Simulation summary

## monoclinic ZrO2 [P2_1/c], (N_O + Al_Zr) complex, charge +3, spin 1/2, on the O site with 3 Zr at a mean 2.09 Å, about C1 symmetry, nucleus: Zr with 7 O at 2.03 to 2.40 Å, 3.38 Å from the atom with the most spin
HSE06 hybrid DFT results
remark: the isotropic part lacks core polarization
axial hyperfine parameter b of ⁹¹Zr (defined by A∥ = a + 2b): -1.08 MHz